{"formula": "rock-salt sodium bromide", "sg": "Fm-3m, cubic", "case": "V_Br^×, 32-atom cell", "xc": "DFT-PBE", "calculated widest gap near the Fermi level [eV]": 3.444, "calculated gap between filled and empty levels [eV]": 0.000, "lab value": "undoped NaBr (NaCl structure, Fm-3m): band gap 7.5 eV"}
{"formula": "Ge3Si3N8", "sg": "C2, monoclinic", "case": "V_N^× (site 4 of 4), 28-atom cell", "xc": "DFT-PBE", "remark": "doubtful: the moment doesn't fit the electron count, so bands are partly filled on this k-mesh", "net spin moment of the cell [μB]": 0.849, "largest spin moment on one atom [μB]": 0.153}
{"formula": "Zn2SSe", "sg": "P-4m2", "case": "neutral Zn-on-S antisite, 32-atom cell, from the pure elements", "xc": "PBE+D3(BJ)", "remark": "doubtful: it includes the strain energy of another functional's geometry", "formation energy [eV]": 5.00}
{"formula": "Cu2Ni", "sg": "Fm-3m, cubic", "case": "(110) facet, 7.5 Å film", "xc": "r2SCAN+rVV10", "calculated band gap [eV]": 0.00}
{"formula": "HZO", "sg": "Pmmn, orthorhombic", "case": "(010) facet, 5.3 Å film", "xc": "DFT (LDA)", "ionization potential [eV]": 4.86}
{"formula": "GeSi2", "sg": "P3m1", "case": "Al substituting for Si (next to 4 Si), 1 in 16", "xc": "PET-OMat-S (machine-learned potential)", "substitution energy [eV]": 0.59}
{"formula": "titanium", "case": "(10-10) slab, about 13 Å thick", "xc": "DFT-PBE", "work function [eV]": 3.63}
{"formula": "NiPdSi2", "sg": "Pmn21, orthorhombic", "xc": "DFT-PBE", "lattice constant a [Å]": 3.414, "lattice constant b [Å]": 5.429, "lattice constant c [Å]": 5.919}
{"formula": "Mo3WS4Se4", "sg": "P3m1, trigonal", "case": "As_S (site 2 of 4), 25% As", "xc": "PBE+D3(BJ)", "lattice constant a [Å]": 3.211, "lattice constant c [Å]": 24.91, "mean distance from the doped site to its 3 nearest neighbours [Å]": 2.573, "change in volume per atom [%]": 0.286}
{"formula": "CuPt-ordered GaAlAs2", "sg": "R3m", "case": "(11-20) surface, 6.1 Å film", "xc": "PBE+D3(BJ)", "electron affinity [eV]": 4.83}
{"formula": "Al8Cu4Ni2RuIr", "sg": "Immm, orthorhombic", "xc": "rSCAN", "remark": "doubtful: it includes the strain energy of another functional's geometry", "energy of mixing from RuNiCu2Al4 and IrNiCu2Al4 in the Cmmm structure [meV/atom]": 0.547}
{"formula": "WSSe", "sg": "P-3m1, trigonal", "case": "V_W^×, 24-atom cell", "xc": "hybrid DFT (HSE06)", "remark": "doubtful: the moment doesn't fit the electron count, so bands are partly filled on this k-mesh", "calculated gap between filled and empty levels [eV]": 0.000, "net spin moment of the cell [μB]": 1.5, "largest spin moment on one atom [μB]": 0.144}
{"formula": "AlGaInAs3", "sg": "Imm2, orthorhombic", "xc": "HSE06@PBE", "calculated smallest direct gap [eV]": 1.194}
{"formula": "HfCo", "case": "(110) film, about 9 Å thick, with Ga for the outermost Hf", "xc": "DFT-PBEsol", "density of states within about 0.2 eV of the Fermi level [states/eV per atom]": 0.737, "spin polarisation near the Fermi level [%]": -16.18, "largest spin moment on one atom [μB]": 0.775}
{"formula": "SnSiO4", "sg": "Cmmm, orthorhombic", "xc": "DFT-PBEsol", "formation energy [eV/atom]": -2.15}
{"formula": "CdI2-type palladium ditelluride", "case": "(10-10) facet, 7.0 Å film", "xc": "DFT-PBEsol", "work function [eV]": 4.82}
{"formula": "YSc4N5", "sg": "I4/m", "case": "(110) surface, 20.4 Å film", "xc": "DFT-PBE", "electron affinity [eV]": 3.70}
{"formula": "Al4ZnPd", "sg": "R-3m, rhombohedral", "case": "V_Pd^×, 24-atom cell, from the pure elements", "xc": "PET-OMAD-S (machine-learned potential)", "formation energy [eV]": 3.03}
{"formula": "Ga4InAs5", "sg": "Imm2, orthorhombic", "xc": "DFT-PBE", "remark": "doubtful", "elastic Debye temperature [K]": 300.1}
{"formula": "ZrHf3Se8", "sg": "C2/m, monoclinic", "case": "two-dimensional structure, 1 layer", "xc": "PET-OMat-S+D3(BJ) (machine-learned potential)", "formation energy [eV/atom]": -1.23}
{"formula": "MoSeTe", "sg": "Pmma, orthorhombic", "case": "two-dimensional structure, 1 layer", "xc": "PET-OMAD-S+D3(BJ) (machine-learned potential)", "formation energy [eV/atom]": -0.28}
{"formula": "Mo3TeSe5", "case": "two-dimensional structure", "xc": "PET-OMat-S (machine-learned potential)", "remark": "doubtful: the cell and its end members may not have kept one structure", "energy of mixing from MoTe2 and MoSe2 as such sheets [meV/atom]": 5.052}
{"formula": "ZrHf4Se10", "sg": "C2/m, monoclinic", "case": "two-dimensional structure, 1 layer", "xc": "DFT (LDA)", "electron affinity [eV]": 5.29}
{"formula": "cubic sodium sulfide", "case": "(110) facet, 9.3 Å film", "xc": "MACE-MPA-0+D3(BJ) (machine-learned potential)", "surface energy [J/m2]": 0.64}